Simulation summary

HfZrN₂ in P4/mmm by PBE → elastic Debye temperature 556.6 K